Computed values

compound, symmetry, functional, magnetic moment per atom [μB/atom]
Co₂MnFe₂TiO₈, "C2/m, no. 12", r2SCAN+U, 0.1
NiZn₂, "P4/mmm, no. 123", DFT (r2SCAN), 0.0